{"formula": "H interstitial defect in a low-density amorphous InGaZnO4 network (5.24 g cm⁻³)", "case": "number of atoms: 168, sample index: 7, Fermi level: CBM, reference: ½H2", "xc": "r²SCAN", "remark": "a learned potential made the glass; the activation energy is too high, to judge by measurements", "lowest formation energy plus long-range migration barrier (charge +1) [eV]": 0.09}